DFT results

tetragonal MgIn2SnAs4(101) surface (space group I-42m) (terminated by half a plane of Mg, with As beneath) was studied in r2SCAN+rVV10, where its computed band gap energy at the crystal face equals 0.17 eV.
Within DFT-r2SCAN, the (10-1) surface of YP5 (space group P21/m) (ending in 2 P over YP2) is found to have a computed band gap energy at the crystal face of 0.00 eV.
Within r2SCAN+rVV10, the (101) surface of Cu2BeSiTe4 (space group I-42m) (ending in half a plane of Be over Te) is found to have a computed band gap energy at the crystal face of 0.31 eV.
orthorhombic K2GeAs2(010) surface (space group Ibam) (K-terminated, with As beneath) was studied in r2SCAN+rVV10, where its computed band gap energy at the crystal face equals 1.09 eV.
Within r2SCAN+rVV10, monoclinic SnS2O6F2(001) surface (space group P21/c) (O-terminated, with O, S, F, O, F and Sn beneath) is found to have a computed band gap energy at the crystal face of 4.29 eV.
Within DFT-r2SCAN, orthorhombic Na2UTeO7(110) surface (space group Ama2) (O-terminated, with O and O beneath) is found to have a computed band gap energy at the crystal face of 1.77 eV.
Within r2SCAN+rVV10, the (110) surface of Cs2LiLuCl6 (space group Fm-3m) (ending in half a plane of Cl over Cs2LiLuCl2) is found to have a computed band gap energy at the crystal face of 5.12 eV.
orthorhombic SrAl2SiO3N2(010) surface (space group P212121) (terminated by N (out of AlN), with Al (out of AlN), Sr, O, AlON, SiO, SiO, AlON, O, Sr, AlN, AlN and Sr beneath) was studied in DFT-r2SCAN, where its computed band gap energy at the crystal face equals 2.55 eV.
Within DFT-r2SCAN, orthorhombic SrSc2S4(001) surface (space group Pnma) (S-terminated, with Sr beneath) is found to have a computed band gap energy at the crystal face of 1.72 eV.
The (101) surface of Na2Mg2NiH6 (space group Pnma) (ending in Na over 2 H (out of NaH2), Na, Na (out of NaH2) and NaH3) was studied in DFT-r2SCAN, where its computed band gap energy at the crystal face equals 1.75 eV.
Within DFT-r2SCAN, the (001) surface of BiAsO4 (space group I41/a) (ending in 2 O over BiAs) is found to have a computed band gap energy at the crystal face of 3.29 eV.
The (010) surface of Ba2LaAlSe5 (space group Cmc21) (ending in Se over Se) was studied in r2SCAN+rVV10, where its computed band gap energy at the crystal face equals 1.21 eV.